{"formula": "I4/mmm MoSi2(101)/P63mc InN(10-10) interface", "xc": "r²SCAN+rVV10", "minimum interfacial distance [Å]": 1.70, "interface dipole potential step ΔV [eV]": 0.519}
{"formula": "I4/mcm AgAuF4(112) on top of I41/amd BaCu2O2(112)", "xc": "r²SCAN+rVV10 with HSE06 band edges", "valence band offset of AgAuF4 with respect to BaCu2O2 [eV]": -1.03, "conduction band offset of AgAuF4 with respect to BaCu2O2 [eV]": -1.31}